HSE06 predicts that TlAlS2 (space group C2/c) has a calculated bandgap energy of 2.52 eV.
r²SCAN predicts that Er$_2$Rh$_9$B$_6$ (space group P6/mmm) (remark: 4f levels left out) has a calculated bandgap energy of 0.00 eV.